We ran DFT-r2SCAN on a Zn atom (bonded to 5 O; to 4 O without the defect; 3.00 Å from the defect) at interstitial H (charge -1; as a hydroxyl; nearest metals Zn at 2.3 Å, Zn at 2.4 Å, Zn at 2.5 Å, In at 2.5 Å and Zn at 2.7 Å) in amorphous In-Ga-Zn oxide (In:Ga:Zn = 2:1:3) (remark: not checked against measurements; a learned potential made the glass; it may ionize in a larger cell; metals trap two of the electrons, and in HSE06 such forms are almost never as stable as charge +1; includes a lasting rearrangement of the glass; without the cell's charged background, about 0.2 eV higher per unit of positive charge; with the core hole its sign may differ) and found that its initial-state Zn 1s binding-energy shift (relative to its element's mean in the defect-free film) is 0.00 eV and its initial-state Zn 1s binding-energy shift (relative to the same atom without the defect) is -0.26 eV.
We ran HSE06 on r2SCAN geometries on an O atom (bonded to 3 In; 3.27 Å from the defect) at an O vacancy (charge 0; the missing O was bonded to 4 In; nearest metals In at 1.8 Å, In at 2.2 Å, In at 2.9 Å, In at 3.0 Å and In at 3.1 Å) in In₂O₃ in the amorphous state (remark: such values missed their lab check; a learned potential made the glass; it may ionize in a larger cell; includes a lasting rearrangement of the glass) and found that its quadrupole coupling C_Q of ¹⁷O is 5.76 MHz.
When the gas-phase dissociative ionization e⁻ + GeHEt2 → GeEt2⁺ + H + 2 e⁻ is calculated with B2GP-PLYP-D3(BJ)//ωB97X-D3(BJ) (remark: not checked against measurements), the thermochemical threshold energy at 0 K is 9.81 eV.
When Nb_Zn in ZnInGaO₄ in R3m (ordered approximant, net defect charge +3 e) is calculated with r2SCAN + T-matrix (remark: not checked against measurements; the defect's scattering is probably a little low; a weak resonance can come from the cell's size; the real, disordered material conducts heat much less well), the resonant phonon-scattering frequency is 1.8 THz.
When an O atom (bonded to 4 Zn; 3.52 Å from the defect) at interstitial H (charge +1; as a hydroxyl; nearest metals Zn at 2.3 Å, Zn at 2.4 Å, Zn at 2.4 Å, Zn at 2.6 Å and Zn at 2.6 Å) in amorphous In-Zn oxide (In:Zn = 1:3) is calculated with DFT-r2SCAN (remark: not checked against measurements; a learned potential made the glass; without the cell's charged background, about 0.2 eV higher per unit of positive charge; with the core hole its sign may differ), the initial-state O 1s binding-energy shift (relative to its element's mean in the defect-free film) is 0.35 eV and the initial-state O 1s binding-energy shift (relative to the same atom without the defect) is 0.03 eV.
We ran CCSD(T)//ωB97X-D3(BJ) on the gas-phase abstraction RhCl3 + SiH3 → RhCl2 + SiH3Cl (remark: the same calculation in ωB97M-V missed its lab check on transition metals' reaction enthalpies; a ground state's spin is unsure; a large T1 diagnostic) and found that its reaction enthalpy at 298 K is -251.7 kJ/mol.
When a surface Ir atom (bonded to H and 9 Ir, and to Si of the adsorbate; 0.2 Å above the adsorbate-free surface's top heavy atom) beside reacted SiH2 (split into SiH (on Ir) and H (on Ir)) on bare Ir(111) (coverage 0.98 per nm²) is calculated with r2SCAN ΔSCF on r2SCAN+rVV10 geometries (remark: its lab check passed, but had no case like this; other products may be lower), the core-level Ir 4f7/2 binding energy (from the Fermi level, calibrated to one measured line) is 60.74 eV, the core-level Ir 4f7/2 binding-energy shift (relative to the substrate's own line) is -0.07 eV, the initial-state part of the Ir 4f7/2 shift (relative to the substrate's own line) is -0.32 eV and the final-state (screening) part of the Ir 4f7/2 shift (relative to the substrate's own line) is 0.25 eV.
We ran ωB97M-V//ωB97X-D3(BJ) on the gas-phase DEA channel In(NCO)₃ + e⁻ → In(NCO)₂ + NCO⁻ (remark: not checked against measurements) and found that its thermochemical threshold energy at 0 K is 0.05 eV.
When W(CO)₆ adsorbed on chlorinated m-HfO₂(-111) (2.3 nm⁻² terminal Cl, 6.9 nm⁻² bridging Cl) (coverage 0.76 × 10¹⁴ cm⁻², molecular state) is calculated with RPBE-D3//r2SCAN+rVV10 (remark: not checked against measurements), the adsorption energy (negative if bound) is -0.46 eV.
When the electron-induced dipolar dissociation of gaseous SiCl(NH₂)₂ into SiCl(NH₂)⁺ and NH₂⁻ is calculated with ωB97M-V//ωB97X-D3(BJ) (remark: not checked against measurements), the thermochemical threshold energy at 0 K is 10.71 eV.
When the reaction AsH3(g) + Cl* → AsH2* + HCl(g) (exchange with a surface group; the two bonds swap partners) at a surface Si atom on Si(001)-(2×1):Cl (2.36 nm² surface cell) is calculated with HSE06-D3(BJ)//r2SCAN+rVV10 with a ωB97M-V cluster correction (remark: not checked against measurements; includes a rearrangement after desorption), the desorption energy of the gaseous product is -0.17 eV.
When dissociation of adsorbed CH₃CH into CH₂CH* and H* on Al-terminated RuAl(100) is calculated with optB88-vdW//rev-vdW-DF2 (remark: not checked against measurements), the reaction energy (each species adsorbed separately) is 0.13 eV.